gas-phase dissociation CoCp(OH2) → Co(OH2) + Cp; PBE0-D3(BJ)//ωB97X-D3(BJ) (remark: not checked against measurements); energy required to break the bond at T = 0 K 3.17 eV
dissociation of SbFBr2 into SbBr2 and F in the gas phase; PBE0-D3(BJ)//ωB97X-D3(BJ) (remark: not checked against measurements); energy required to break the bond at T = 0 K 4.39 eV
the gas-phase dissociation styrene → C8H7 (SMILES [CH]=Cc1ccccc1) + H; r2SCAN-D4//ωB97X-D3(BJ) (remark: not checked against measurements); energy required to break the bond at T = 0 K 4.50 eV
gas-phase dissociation RhCp(PH3) → Rh(PH3) + Cp; B2GP-PLYP-D3(BJ)//ωB97X-D3(BJ) (remark: not checked against measurements; a ground state's spin is unsure); energy required to break the bond at T = 0 K 2.92 eV
dissociation of SiH2F into SiH2 and F in the gas phase; B2GP-PLYP-D3(BJ)//ωB97X-D3(BJ) (remark: not checked against measurements); energy required to break the bond at T = 0 K 5.44 eV
the gas-phase dissociation InCl2(AsH3) → InCl2 + AsH3; B2GP-PLYP-D3(BJ)//ωB97X-D3(BJ) (remark: not checked against measurements); energy required to break the bond at T = 0 K 0.42 eV
unimolecular gas-phase decomposition of SnF2(OH)2 to SnF2(OH) + OH; ωB97M-V//ωB97X-D3(BJ) (remark: not checked against measurements); energy required to break the bond at T = 0 K 3.66 eV
dissociation of PH2F into PHF and H in the gas phase; PBE0-D3(BJ)//ωB97X-D3(BJ) (remark: not checked against measurements); energy required to break the bond at T = 0 K 3.17 eV
the gas-phase dissociation InI3 → InI2 + I; ωB97M-V//ωB97X-D3(BJ) (remark: not checked against measurements); energy required to break the bond at T = 0 K 2.50 eV
the gas-phase dissociation Nb(OH)3 → Nb(OH)2 + OH; CCSD(T)//ωB97X-D3(BJ) (remark: not checked against measurements; a ground state's spin is unsure); energy required to break the bond at T = 0 K 4.59 eV
gas-phase dissociation B(OMe)3 → B(OMe)2 + OCH3; CCSD(T)//ωB97X-D3(BJ) (remark: not checked against measurements); energy required to break the bond at T = 0 K 5.83 eV
the gas-phase dissociation GeMe2(CF3) → GeMe(CF3) + CH3; r2SCAN-D4//ωB97X-D3(BJ) (remark: not checked against measurements); energy required to break the bond at T = 0 K 2.06 eV
the gas-phase dissociation RuO2(OH)2 → RuO(OH)2 + O; B2GP-PLYP-D3(BJ)//ωB97X-D3(BJ) (remark: not checked against measurements; a ground state's spin is unsure); energy required to break the bond at T = 0 K 4.63 eV
dissociation of CCl2BrI into CCl2I and Br in the gas phase; CCSD(T)//ωB97X-D3(BJ) (remark: not checked against measurements); energy required to break the bond at T = 0 K 2.22 eV
gas-phase dissociation Si(NEt2)(OMe)3 → Si(NEt2)(OMe)2 + OCH3; ωB97M-V//ωB97X-D3(BJ) (remark: not checked against measurements); energy required to break the bond at T = 0 K 5.30 eV
dissociation of TiClBr3 into TiBr3 and Cl in the gas phase; CCSD(T)//ωB97X-D3(BJ) (remark: not checked against measurements; some of this molecule's thresholds have a large triples correction); energy required to break the bond at T = 0 K 4.01 eV
the gas-phase dissociation ZnEt(iBu) → ZnEt + iBu; r2SCAN-D4//ωB97X-D3(BJ) (remark: not checked against measurements); energy required to break the bond at T = 0 K 2.69 eV
dissociation of GaHF2 into GaHF and F in the gas phase; ωB97M-V//ωB97X-D3(BJ) (remark: not checked against measurements); energy required to break the bond at T = 0 K 5.41 eV
gas-phase dissociation GeHMe2 → GeHMe + CH3; B2GP-PLYP-D3(BJ)//ωB97X-D3(BJ) (remark: not checked against measurements); energy required to break the bond at T = 0 K 2.12 eV
dissociation of CClBrI into CClBr and I in the gas phase; B2GP-PLYP-D3(BJ)//ωB97X-D3(BJ) (remark: not checked against measurements); energy required to break the bond at T = 0 K 1.76 eV
unimolecular gas-phase decomposition of BO(OH) to BO + OH; PBE0-D3(BJ)//ωB97X-D3(BJ) (remark: not checked against measurements); energy required to break the bond at T = 0 K 6.05 eV
the gas-phase dissociation Ru(CO)(CNMe) → Ru(CNMe) + CO, CNMe: methyl isocyanide; B2GP-PLYP-D3(BJ)//ωB97X-D3(BJ) (remark: not checked against measurements; a ground state's spin is unsure); energy required to break the bond at T = 0 K 2.34 eV
dissociation of OsI2 into OsI and I in the gas phase; PBE0-D3(BJ)//ωB97X-D3(BJ) (remark: not checked against measurements; includes a large, rough spin-orbit shift); energy required to break the bond at T = 0 K 3.06 eV
gas-phase dissociation Hf(EtCp)(NMe2) → Hf(EtCp) + NMe2; B2GP-PLYP-D3(BJ)//ωB97X-D3(BJ) (remark: not checked against measurements; spin-contaminated); energy required to break the bond at T = 0 K 3.98 eV